DFT results

* fluorinated monoclinic HfO2(001), with 7.6 bridging F per nm², surface Hf atom (bonded to 4 O and 2 F, and to Cl of the adsorbate; 1.1 Å below the adsorbate-free surface's top heavy atom) beside intact adsorbed Cl2, coverage 0.95 per nm²: PBEsol ΔSCF on r2SCAN+rVV10 geometries (remark: its lab check passed, but had no case like this; one of several forms of this termination; the surface is metastable, as it has a lower form; its calibration, in a metal, may not carry over; less sure for a transition metal in a compound) core-level Hf 4f7/2 binding energy (from the vacuum level of the adsorbate-free surface, calibrated to one measured line) 22.28 eV